Computed values

YLuScAlO6 (R3) / MACE-MPA-0 (machine-learned potential) / elastic Debye temperature 523.6 K
rhombohedral K2HCl (R-3m, no. 166) / DFT (PBE) / elastic Debye temperature 249.8 K
rhombohedral BeZr5 (R32, no. 155) / PET-OMAD-S (machine-learned potential) / elastic Debye temperature 244.0 K
cubic Hg3CdS4 (P-43m, no. 215) / Stillinger-Weber (force field) / elastic Debye temperature 228.6 K